Calculated properties

[ωB97M-V//ωB97X-D3(BJ)] Cl loss from WCl3Br2⁺ to give WCl2Br2⁺ in the gas phase (remark: not checked against measurements; far from the other functionals): dissociation energy at 0 K = 2.03 eV